compound	symmetry	system	method	remark	result
Ge2 Ti1	Fddd, #70	shear displacement of 1/2[1-10] across the (001) slip plane, between atomic planes 2.19 Å apart, axes b < a < c	RPBE on r2SCAN geometries	not checked against measurements	unstable stacking-fault energy, relaxed only along the normal 1023 mJ/m²
Al3 Sc1	Pm-3m, #221	shear displacement of 1/2[1-10] across the (111) slip plane, between atomic planes 2.36 Å apart	r2SCAN	not checked against measurements	unstable stacking-fault energy, relaxed only along the normal 1042 mJ/m²; position of the unstable stacking fault as a fraction of the slip vector (normal relaxation only) 0.6; theoretical shear strength from the maximum slope of the γ-surface slip path, with relaxation only perpendicular to the slip plane 10.09 GPa; γ-surface energy at the full slip vector, atoms relaxed only perpendicular to the slip plane 602 mJ/m²
Ir3 Ta1	Pm-3m, #221	shear displacement of 1/2[110] across the (001) slip plane, between atomic planes 1.95 Å apart	LDA on r2SCAN geometries	not checked against measurements	unstable stacking-fault energy, relaxed only along the normal 2081 mJ/m²; γ-surface energy at the full slip vector, atoms relaxed only perpendicular to the slip plane 645 mJ/m²
C	Fd-3m	slip by 1/6[11-2] on (111), in the glide set, with 10×10²⁰ free holes per cm³	r2SCAN	not checked against measurements	unstable stacking-fault energy, relaxed only along the normal 5298 mJ/m²; position of the unstable stacking fault as a fraction of the slip vector (normal relaxation only) 0.5; theoretical shear strength from the maximum slope of the γ-surface slip path, with relaxation only perpendicular to the slip plane 109.42 GPa; γ-surface energy at the full slip vector, atoms relaxed only perpendicular to the slip plane 288 mJ/m²